Computed values

wurtzite beryllium oxide in P6$_{3}$mc, V$_\text{O}$–H$_\text{i}$ complex, charge state -3
functional: r2SCAN
remark: such values missed their lab check, which had only other elements; functionals differ on Be's initial-state shifts
initial-state Be 1s binding-energy shift from the perfect crystal (one atom 1.3 Å from the defect's centre): -4.33 eV
initial-state Be 1s binding-energy shift from the perfect crystal (one atom 1.4 Å from the defect's centre): -1.96 eV
initial-state Be 1s binding-energy shift from the perfect crystal (one atom 1.8 Å from the defect's centre): -2.64 eV
initial-state Be 1s binding-energy shift from the perfect crystal (one atom 1.9 Å from the defect's centre): -1.85 eV
initial-state Be 1s binding-energy shift from the perfect crystal (one atom 2.5 Å from the defect's centre): -1.60 eV
initial-state Be 1s binding-energy shift from the perfect crystal (one atom 2.7 Å from the defect's centre, the lower in value of 2 sorts there): -2.65 eV